Tl3VSe2S2 in No. 42 / LDA (remark: doubtful: it includes the strain energy of another functional's geometry) / mixing energy relative to Tl3VSe4 and Tl3VS4 in the I-43m structure -2.143 meV atom⁻¹
Tl3VSe3S in No. 160 / r2SCAN0 (remark: doubtful: it includes the strain energy of another functional's geometry) / mixing energy relative to Tl3VSe4 and Tl3VS4 in the I-43m structure -1.673 meV atom⁻¹